| formula | space group | case | method | remark | result |
|---|---|---|---|---|---|
| ZnIn2SnAs4 | I-42m | (110) surface, ending in As over 2 In, from the bulk band edges | r²SCAN+rVV10 | - | EA 4.78 eV |
| m-HfO2 | - | Ba-H pair (Ba_Hf–H_i) | DFT-HSE06 | the host may rearrange around Ba_Hf–H_i(+1); shallow levels aren't counted | most positive stable charge state 1 e |